Task: estimate the r²SCAN result for Ti2SiN (No. 194).
Answer: density of states at the Fermi energy 0.32 per eV per atom

Q: What does r²SCAN give for MgPd4Cu3 (No. 123)?
A: The density of states at the Fermi energy is 0.22 per eV per atom.

Task: estimate the r²SCAN result for CrFe4Pd15 (P4/mmm).
Answer: density of states at the Fermi energy 0.65 per eV per atom

Task: estimate the r²SCAN result for LaTcSi (No. 129).
Answer: density of states at the Fermi energy 0.52 per eV per atom

Task: estimate the r²SCAN+rVV10 result for BiSbP (No. 2).
Answer: density of states at the Fermi energy 0.17 per eV per atom

Q: What does r²SCAN give for IrAuIn4 (No. 123)?
A: The density of states at the Fermi energy is 0.46 per eV per atom.

Q: What does r²SCAN give for La2MgSi3 (Fmmm)?
A: The density of states at the Fermi energy is 0.29 per eV per atom.

Q: What does r²SCAN give for DyCo12B6 (No. 166)?
A: The density of states at the Fermi energy is 0.58 per eV per atom.

Task: estimate the r²SCAN result for ordered Zr0.5Ti1.5Mn (No. 123).
Answer: density of states at the Fermi energy 0.96 per eV per atom

Q: What does r²SCAN give for Zr2CuAu3Al2 (No. 156)?
A: The density of states at the Fermi energy is 0.50 per eV per atom.

Q: What does r²SCAN give for La2MgPd4As3 (No. 115)?
A: The density of states at the Fermi energy is 0.46 per eV per atom.

Q: What does r²SCAN give for Rb2UTe3O12 (No. 166)?
A: The density of states at the Fermi energy is 0.090 per eV per atom.

Q: What does r²SCAN give for Na4Zn2SnGe (No. 38)?
A: The density of states at the Fermi energy is 0.073 per eV per atom.

Task: estimate the r²SCAN+U result for Ca2LaTi2O7 (No. 139).
Answer: density of states at the Fermi energy 0.083 per eV per atom

Task: estimate the r²SCAN result for RhZn2Al (No. 139).
Answer: density of states at the Fermi energy 0.22 per eV per atom

Q: What does r²SCAN give for NiCr3S6 (No. 148)?
A: The density of states at the Fermi energy is 0.43 per eV per atom.

Task: estimate the r²SCAN result for Sc3Ni20P6 (No. 225).
Answer: density of states at the Fermi energy 0.41 per eV per atom

Q: What does r²SCAN give for Sc2RuAuC (No. 123)?
A: The density of states at the Fermi energy is 0.58 per eV per atom.

Task: estimate the r²SCAN result for Fe5Rh6Cu (No. 65).
Answer: density of states at the Fermi energy 0.18 per eV per atom

Q: What does r²SCAN+rVV10 give for Ba8Pd2Cu (No. 12)?
A: The density of states at the Fermi energy is 0.61 per eV per atom.

Q: What does r²SCAN give for ZnGa11 (No. 191)?
A: The density of states at the Fermi energy is 0.36 per eV per atom.

Q: What does r²SCAN give for Ba2Mg12Ag5 (No. 166)?
A: The density of states at the Fermi energy is 0.44 per eV per atom.

Task: estimate the r²SCAN result for Ca2Pd5Bi (No. 107).
Answer: density of states at the Fermi energy 0.54 per eV per atom

Q: What does r²SCAN give for Y3InC3 (No. 51)?
A: The density of states at the Fermi energy is 0.28 per eV per atom.